Simulation summary

## Co2Al5 intermetallic (P63/mmc), point defect Ni_{Co} (6-fold site), 1 in 8
r²SCAN results
density of states within about 0.4 eV of the Fermi level: 0.256 states/eV per atom

## Au5Sn (R32), Zr substituting for Sn, 1 in 4
r²SCAN+SOC results
density of states within about 0.4 eV of the Fermi level: 0.319 states/eV per atom

## Nb5Mn (P4/mmm)
PBEsol results
density of states within about 0.4 eV of the Fermi level: 0.977 states/eV per atom

## strontium nickel silicide (SrNi3Si2) (P63/mmc), point defect B_{i}⁰, 36-atom cell
mBEEF results
density of states within about 0.4 eV of the Fermi level: 0.451 states/eV per atom

## Nb2C (P-3m1), Ge substituting for C, 1 in 9
PBEsol results
density of states within about 0.4 eV of the Fermi level: 0.551 states/eV per atom

## titanium gold arsenide (Ti6AuAs2) (P31m), point defect V_{As}⁰, 27-atom cell
r²SCAN results
density of states within about 0.4 eV of the Fermi level: 0.939 states/eV per atom

## titanium silicide (Ti5Si) (R32), point defect N_{i}⁰, 24-atom cell
r²SCAN-L results
density of states within about 0.4 eV of the Fermi level: 0.978 states/eV per atom

## titanium aluminum nitride (Ti3AlN2) (P63/mmc), point defect Bi_{Ti} (6-fold site), 1 in 24
r²SCAN+rVV10 results
density of states within about 0.4 eV of the Fermi level: 0.462 states/eV per atom

## Pt4CuSe8 (R-3m), S substituting for Se (3-fold site), 1 in 16
HSE06 results
density of states within about 0.4 eV of the Fermi level: 0.162 states/eV per atom

## Zr2Al2Si2C5 (R-3m), point defect Si_{Zr}⁰, 33-atom cell
optB88-vdW results
density of states within about 0.4 eV of the Fermi level: 0.155 states/eV per atom

## barium aluminum tin oxide (Ba3AlSn2O9) (P-3m1), point defect Al_{i}⁰, 30-atom cell
HSE03+SOC results
density of states within about 0.4 eV of the Fermi level: 0.045 states/eV per atom

## LaRhGa6 (P4/mmm), neutral Ar interstitial, 32-atom cell
r²SCAN+SOC results
density of states within about 0.4 eV of the Fermi level: 0.298 states/eV per atom

## NbW3S8 (Pm), Cl substituting for S (site 7 of 8), 1 in 32
HSE06+D3(BJ) results
density of states within about 0.4 eV of the Fermi level: 0.169 states/eV per atom

## W2Ir5Pt intermetallic (Amm2)
LDA results
density of states within about 0.4 eV of the Fermi level: 0.673 states/eV per atom

## cobalt nickel antimonide (CoNi6Sb) (P4/mmm), point defect V_{Ni}⁰ (next to 8 Ni and 4 Sb), 32-atom cell
r²SCAN results
density of states within about 0.4 eV of the Fermi level: 0.884 states/eV per atom
spin polarisation near the Fermi level: -58.73 %
net spin moment of the cell: 19.61 μB
largest spin moment on one atom: 2.070 μB

## ordered Sn0.6Ge0.1Si0.3 (R3m), point defect V_{Si}⁰ (next to 3 Si and 1 Sn), 30-atom cell
vdW-DF2 results
density of states within about 0.4 eV of the Fermi level: 0.265 states/eV per atom

## Ag3Cu2 intermetallic (I4/mmm), point defect Au_{Cu}, 1 in 10
r²SCAN results
remark: doubtful
density of states within about 0.4 eV of the Fermi level: 0.238 states/eV per atom

## FePt2Ni intermetallic (C2/m)
r²SCAN+rVV10 results
density of states within about 0.4 eV of the Fermi level: 0.632 states/eV per atom
spin polarisation near the Fermi level: -55.65 %
largest spin moment on one atom: 3.493 μB

## TaCo2Ni intermetallic (R-3m)
LDA+SOC results
density of states within about 0.4 eV of the Fermi level: 0.867 states/eV per atom

## Pd2AgSn intermetallic (Fm-3m)
LAK results
density of states within about 0.4 eV of the Fermi level: 0.397 states/eV per atom

## VMo3 intermetallic (Fm-3m)
HISS results
density of states within about 0.4 eV of the Fermi level: 0.389 states/eV per atom

## tantalum palladium antimonide (TaPd9Sb2) (P4/mmm)
PBEsol results
density of states within about 0.4 eV of the Fermi level: 0.538 states/eV per atom

## Hf2Al2Si2C5 (R3m), point defect Si_{Al}⁰ (3-fold site), 44-atom cell
r²SCAN results
density of states within about 0.4 eV of the Fermi level: 0.172 states/eV per atom

## Ti4C3N (Pm-3m), point defect S_{N}, 1 in 4
PBEsol results
density of states within about 0.4 eV of the Fermi level: 0.272 states/eV per atom